According to MACE-MPA-0 (machine-learned potential), trigonal AlAs2Ga2P (P3m1) (biaxial ε_∥ = -0.5%, (0001) plane) has an energy relative to the unstrained cell of 0.580 meV/atom and a mean in-plane stress, positive in tension of -0.828 GPa.

At the optB88-vdW level, hexagonal ReSe4Sn (P-6m2) ([11-20], [1-100] shear strain component = +2.4%) shows a density of states within about 0.2 eV of the Fermi level of 0.561 states/eV per atom, an energy relative to the unstrained cell of 1.024 meV/atom and a shear stress of 0.573 GPa.

At the RPBE+D3 level, tetragonal BGaP2 (P-4m2) (remark: without LO-TO splitting) shows a highest zone-center phonon of 673 cm⁻¹.

According to PET-MAD-S 1.6 (machine-learned potential), AlCu (Pmmn) has a lowest optical phonon at the zone centre (negative if imaginary) of 116.7 cm⁻¹.

At the PET-OMat-S (machine-learned potential) level, olivine lithium iron(II) phosphate (biaxial ε_∥ = -1%, (001) plane) shows an energy relative to the unstrained cell of 1.293 meV/atom and a mean in-plane stress, positive in tension of -1.960 GPa.

According to PET-OMat-S (machine-learned potential), RbCs3BrICl2 (P4/mmm) has a shear modulus (Hill average) of 5.27 GPa, a Young's modulus (Hill average) of 13.43 GPa, an elastic constant C11 of 22.66 GPa, an elastic constant C12 of 3.17 GPa, an elastic constant C13 of 3.49 GPa and an elastic constant C33 of 24.14 GPa.

According to r²SCAN, hexagonal AuGeSc (P6_3mc) ((11-20) in-plane biaxial strain of +3%, no out-of-plane cell relaxation) has a mean distance to the nearest neighbour of 2.720 Å, a shortest distance from Ge to its first shell of neighbours of 2.645 Å and a longest distance from Ge to its first shell of neighbours of 3.380 Å.

According to PET-OMAD-S (machine-learned potential), GeSi5 (I-4m2) has a lowest optical phonon at the zone centre (negative if imaginary) of 105.7 cm⁻¹.